Calculations on InCuLu(101̄0) (P6̄2m, No. 189) (12.6 Å thick film) with BEEF-vdW (remark: doubtful) yield a density of states N(E) averaged over approximately EF ± 0.2 eV of 0.603 states/eV per atom.

With LDA, we obtain for RhNaRb₂Cl₆ (P3̄m1, No. 164) (remark: doubtful: it includes the strain energy of another functional's geometry) a formation energy of -1.61 eV/atom.